When a cobalt substitutional on scandium in Sc₂Se₃ (scandium selenide) (C2/m) (Wyckoff position 4g (0, 0.33, 0)) is calculated with r²SCAN with HSE06 band edges, the no-phonon line energy for hole trapping by the defect in charge state -2 is 1.14 eV, the dFC (hole capture, initial charge state -2) is 0.40 eV, the average phonon energy for hole capture in charge state -2 is 25 meV, the lower limit of the Huang-Rhys parameter for hole capture at q = -2 is 15.9, the classical barrier ΔEb for non-radiative hole capture in the -2 charge state is 0.34 eV and the peak photon energy emitted if hole capture by the -2 charge state is radiative is 0.74 eV.

When a fluorine substitutional on selenium in Ge₂SeS (Pmc2₁) is calculated with r²SCAN+rVV10 with HSE06 band edges, the no-phonon line energy for hole trapping by the defect in charge state -1 is 0.88 eV, the dFC (hole capture, initial charge state -1) is 0.30 eV, the average phonon energy for hole capture in charge state -1 is 16 meV, the lower limit of the Huang-Rhys parameter for hole capture at q = -1 is 18.6, the classical barrier ΔEb for non-radiative hole capture in the -1 charge state is 0.29 eV and the peak photon energy emitted if hole capture by the -1 charge state is radiative is 0.58 eV.

We ran HSE06 hybrid DFT on the (0001) surface of GaAlO3 (R32) (ending in Ga over 3 O, from the bulk band edges) and found that its electron affinity χ is 1.63 eV.

When a random alloy of Mg0.5Zn0.5SiAs2 (I-42d) is calculated with r2SCAN meta-GGA, the avg. NN spacing (Mg–As) is 2.59 Å and the avg. NN spacing (Zn–As) is 2.48 Å.

We ran r2SCAN meta-GGA on the (100) surface of Y₂FeGaC (yttrium iron gallium carbide) (P4/mmm) (YGa-terminated, with YFeC beneath) and found that its vacuum work function is 3.73 eV.

When a dilute Sn impurity in Chevrel-phase SrMo₆S₈ is calculated with r2SCAN meta-GGA (remark: it replaces Sr; with a chemical potential of -4.06 eV for the replaced atom), the impurity solution energy relative to its pure element is 0.46 eV.

When N on Ge's site in GeSi7 (P-43m) is calculated with r²SCAN with HSE06 band edges, the number of unpaired spins in charge state +1 is 0.00, the number of unpaired spins in charge state 0 is 1 and the number of unpaired spins in charge state -1 is 0.00.

When an arsenic vacancy defect in CaAl2Si2-type BaMg₂As₂ is calculated with DD-RSH-CAM (remark: further charges may be stable), the (3+/2+) thermodynamic transition level above the valence band edge is 0.15 eV, the (3+/2+) thermodynamic transition level below the conduction band edge is 1.68 eV, the (2+/+) thermodynamic transition level above the valence band edge is 0.59 eV, the (2+/+) thermodynamic transition level below the conduction band edge is 1.23 eV, the (+/0) thermodynamic transition level above the valence band edge is 1.80 eV and the (+/0) thermodynamic transition level below the conduction band edge is 0.03 eV.

When an oxygen interstitial in Mg₃ZnO₄ (magnesium zinc oxide) (P4̄3m) (at the allowed chemical potentials that minimize its formation energy) is calculated with r²SCAN with HSE06 band edges (remark: further charges may be stable), the E_form (EF at midgap) is 2.55 eV.

When the (110) surface of Lu-Ni-Au compound LuNi₄Au (F4̄3m) (terminated by 2 Ni, with LuNi₂Au beneath) is calculated with r2SCAN meta-GGA, the vacuum work function is 4.12 eV.

We ran HSE06 hybrid DFT on La on Zr's site next to Ti on Zr's site in monoclinic ZrO2 (P21/c) and found that its binding energy of the complex (EF at midgap, positive if bound) is 0.39 eV, its binding energy of the complex (EF at the CBM, positive if bound) is -0.09 eV and its binding energy of the complex (neutral defects, positive if bound) is 0.64 eV.

We ran HSE06 hybrid DFT on the sulfur–oxygen complex (S_Si–Oᵢ) in Si-I and found that its total magnetisation (charge state +2) is 0 μB, its total magnetisation (charge state +1) is 1 μB and its total magnetisation (charge state 0) is 0 μB.